Simulation summary

HSE06-D3//r2SCAN+rVV10 run on SiH2Cl2 on 1 ML H-capped 4H-SiC(000-1) (one H atop each top C), molecularly adsorbed at 1.02 per nm² (remark: not checked against measurements) finished: ΔE_ads (negative means binding) = -0.43 eV
r2SCAN-D4//ωB97X-D3(BJ) run on gas-phase oxidative addition of CH3OH to the acetylacetonate complex Ir(C2H4)(acac), yielding IrH(C2H4)(CH3O)(acac), acac: acetylacetonate (remark: the same calculation in ωB97M-V missed its lab check on activation energies) finished: enthalpic barrier at 298 K from infinitely separated reactants along the singlet reaction path = -79.7 kJ mol⁻¹